ordered Mg3Si0.5Ge1.5 (Amm2); DFT-r2SCAN; cell volume per atom: 20 Å³/atom
full-Heusler Co2FeSi, W(Si), 1 in every 8 substituted; DFT-r2SCAN; ΔE_sub: 3.2 eV
ScWO4 (Cmmm), (010) surface, 6.9 Å film; PET-OMat-S (machine-learned potential); surface energy per unit area: 0.6 J/m²
ZrMnGe (I4/mmm); r²SCAN+rVV10; cell volume per atom: 17 Å³/atom
(001) TlCl surface (Fm-3m), 19.0 Å slab; DFT (LDA) (remark: doubtful: it includes the strain energy of another functional's geometry); surface energy per unit area: 0.1 J/m²
RuAl2 (I4/mmm), Ta(Ru), 1 in every 9 substituted; r²SCAN0 (remark: doubtful: the k-mesh, or the interpolation on it, may be too coarse); net spin magnetic moment per cell: 0.249 μB; largest atomic spin magnetic moment: 0.068 μB
Ta5W2CN6 (P3m1); DFT-PBEsol; K0: 363 GPa
PtTa2S2Se4, P(Se) (3-fold site) in a sheet, 12.5% P doping; DFT-r2SCAN (remark: doubtful); work function Φ: 5.6 eV
AgBrCl (Cm), 2D sheet, 4-layer slab; rVV10; N(E) within ~0.2 eV of EF: 0.704 states/eV per atom
(110) V2Pt3 surface (I4/mmm), 3.8 Å slab; r²SCAN+SOC (remark: doubtful: it includes the strain energy of another functional's geometry); surface energy per unit area: 2.6 J/m²
ordered Ge0.4375Si0.5625 (Cm), neutral V(Si) (site 1 of 9), simulation box of 48 atoms; DFT-r2SCAN (remark: doubtful: the moment doesn't fit the electron count, so bands are partly filled on this k-mesh); net spin magnetic moment per cell: 0.750 μB; largest atomic spin magnetic moment: 0.197 μB
(001) FeCo5Ga6 surface (Immm), 12.0 Å slab; DFT-PBEsol; N(E) within ~0.2 eV of EF: 0.771 states/eV per atom
HfTiCu (P4/mmm); DFT-r2SCAN; lattice constant a: 3.064 Å; cell length c: 10.79 Å
(010) GeO2 surface (Cc), 4.5 Å slab; DFT-PBEsol; surface energy per unit area: 0.4 J/m²
In4NP2As (Pmm2), neutral H(i), simulation box of 32 atoms; r²SCAN+SOC; N(E) within ~0.4 eV of EF: 0.117 states/eV per atom
(10-10) HfCoAl surface (P-62m), 5.9 Å slab; SCAN+rVV10 (remark: doubtful); N(E) within ~0.2 eV of EF: 0.860 states/eV per atom
(100) CrB-type MnB surface, 7.3 Å slab; DFT-PBEsol; N(E) within ~0.2 eV of EF: 0.708 states/eV per atom; spin polarisation near the Fermi level: 4.58 %; largest atomic spin magnetic moment: 2.476 μB
Cd2Zn3S4Se (Imm2), (100) surface, 3.9 Å film; DFT-r2SCAN; E_vac − E_VBM: 6.1 eV
(001) Na2Li2IrO4 surface (C2/m), 6.0 Å slab; DFT-r2SCAN; surface energy per unit area: 0.5 J/m²
cubic TiAl3, Mo(Ti), 1 in every 8 substituted; DFT-r2SCAN; lattice constant a: 3.949 Å; ⟨dNN⟩ (dopant site, 12-fold coordination): 2.787 Å; lattice volume change on a per-atom basis: -0.524 %
BSe, C(B) in a sheet, 1 in every 32 substituted; DFT-HSE06; electron affinity: 3.0 eV
MgLaSc2Pd4 (R-3m), Ti(Sc), 1 in every 8 substituted; MS1 (remark: doubtful: it includes the strain energy of another functional's geometry); ΔE_sub: 0.7 eV
(010) TiSnSb surface (Fddd), 12.1 Å slab; DFT-HSE06 (remark: doubtful: it includes the strain energy of another functional's geometry); surface energy per unit area: 1.0 J/m²
Ti2PdSiGe (Pmc21); DFT (LDA); N(E) within ~0.4 eV of EF: 0.632 states/eV per atom; E_mix (ref. Ti2PdSi2 and Ti2PdGe2, both P4/mbm): 2.710 meV per atom